formula  symmetry  method  remark  formation energy per atom [eV atom⁻¹]
orthorhombic Cd₂GeAs₄  Pnma  mBEEF  doubtful: it includes the strain energy of another functional's geometry  -0.1
cubic ordered Hf₀.₅Zr₀.₅W₂  F-43m  RPA@r2SCAN  -  -0.1
tetragonal Ti₂SiAsTe₂  P-4m2  rVV10  -  -0.5
PtNiZn3  C2/c  r2SCAN+rVV10  -  -0.4
orthorhombic LaGaSe₂  Pmc2₁  PET-OMat-S (machine-learned potential)  -  -1.4
orthorhombic Ca₃RhCu  Pmmn  HSE06  doubtful: it includes the strain energy of another functional's geometry  -0.2
cubic CrMnCoSi  F-43m  GGA-PBEsol  doubtful  -0.4
rhombohedral CsIBr₂ (cesium dibromoiodide)  R-3m  HSE06  -  -1.1